When bis(cyclopentadienyl)dihydridomolybdenum adsorbed on methylated amorphous SiO2 (a model of SiOCH), with 2.8 Si-CH3 and 1.4 OH per nm² (1.45 nm² cell, gas at 10 Pa) is calculated with transition-state theory on r2SCAN+rVV10 (remark: not checked against measurements; one patch of a glass that a learned potential made; the slab may have a lower form), the lg θeq for molecular adsorption at 250 °C, with no reactions considered is -5.7. We ran transition-state theory on optB88-vdW//r2SCAN+rVV10 on bis(ethylbenzene)molybdenum adsorbed on a full inhibitor layer of pyridine (bound by pyridine → C5H4N* + ½ H2; 4.6 per nm²), less one molecule per cell, on bare Mo(110) (1.54 nm² cell, gas at 10 Pa) (remark: not checked against measurements; a structure isn't fully relaxed; with estimated vibrations) and found that its lg θeq for molecular adsorption at 250 °C, with no reactions considered is -7.7.